lanthanum stannate pyrochlore, Ge_O center (next to 2 Sn), 1 out of 28 | HSE | a: 10.84 Å | mean dopant-site bond length (CN = 2): 2.423 Å | ΔV/V (per-atom volumes): 3.989 %
Mn6FePt (P4/mmm), Os_Fe center, 1 out of 4 | GGA-PBEsol (remark: doubtful) | a: 3.596 Å | lattice parameter c: 7.101 Å | mean dopant-site bond length (CN = 12): 2.532 Å | ΔV/V (per-atom volumes): 1.440 %
Nb2Ru3Al (P4/mmm) | r²SCAN | a: 3.110 Å | lattice parameter c: 9.281 Å | mass density: 9.543 g/cm^3 | average nearest-neighbour interatomic distance: 2.676 Å | minimum interatomic distance: 2.653 Å
Ag3VTe4 (P-43m) | r²SCAN | a: 6.408 Å
Mg3IrCu2 (P-3m1) | r²SCAN | a: 4.385 Å | lattice parameter c: 10.78 Å
Cd2Hg2ZnS5 (I-4m2), As substituting for S (next to 2 Hg and 2 Zn), 10% As | r²SCAN | a: 4.065 Å | lattice parameter c: 29.80 Å | mean dopant-site bond length (CN = 4): 2.493 Å | ΔV/V (per-atom volumes): 1.076 %
Si6Ge5Sn (Pm) | r²SCAN | a: 6.898 Å | cell length b: 3.978 Å | lattice parameter c: 9.743 Å
In5Al (Fmmm) | r²SCAN (remark: doubtful: the k-mesh, or the interpolation on it, may be too coarse) | a: 9.623 Å | cell length b: 10.15 Å | lattice parameter c: 12.55 Å
RhCoNi4Al6 (Pmm2) | r²SCAN | a: 2.912 Å | cell length b: 5.749 Å | lattice parameter c: 8.608 Å
CaMg6La (P-6m2), Pb substituting for Mg (site 1 of 2), 1 in 36 | r²SCAN | a: 7.050 Å | lattice parameter c: 5.229 Å | mean dopant-site bond length (CN = 12): 3.404 Å | ΔV/V (per-atom volumes): 0.124 %
Sc5Fe2Cu (Fmmm), Ag_Cu center, 1 out of 4 | r²SCAN | a: 9.533 Å | cell length b: 9.543 Å | lattice parameter c: 13.28 Å | mean dopant-site bond length (CN = 8): 2.953 Å | ΔV/V (per-atom volumes): 1.155 %
Cu2HgGeS4 (Fmm2) | HSE | a: 7.806 Å | cell length b: 7.816 Å | lattice parameter c: 10.60 Å | mass density: 5.430 g/cm^3 | average nearest-neighbour interatomic distance: 2.302 Å | mean nearest-neighbour (NN) distance of copper for a coordination number of 4: 2.330 Å [experiment: Cu2HgGeS4 (low-temperature tetragonal, I-42m): density = 5.5339 g/cm³ (calculated from X-ray cell)]
CaSnO3 (calcium stannate) (Cmcm) | HSE | a: 3.120 Å | cell length b: 10.37 Å | lattice parameter c: 7.525 Å | mass density: 5.643 g/cm^3 | average nearest-neighbour interatomic distance: 2.120 Å | mean nearest-neighbour (NN) distance of tin for a coordination number of 6: 2.081 Å [experiment: CaSnO3 (perovskite type, Pnma): density = 5.572 g/cm³ (X-ray cell volume)]
In6GaSb7 (P1) | GGA-PBEsol | a: 4.574 Å | cell length b: 10.21 Å | lattice parameter c: 11.19 Å
ordered Si0.5Ge0.1Sn0.4 (I-4m2) | r²SCAN | a: 4.186 Å | lattice parameter c: 29.68 Å
Al6PAsSb4 (P1), Se substituting for P, 1 in 4 | r²SCAN | a: 4.262 Å | cell length b: 8.464 Å | lattice parameter c: 9.394 Å | mean dopant-site bond length (CN = 4): 2.605 Å | ΔV/V (per-atom volumes): 0.585 %